Simulation summary

SiSbSe$_3$ (R$\bar{3}$) by rVV10 -> E$_{form}$ -0.3 eV atom⁻¹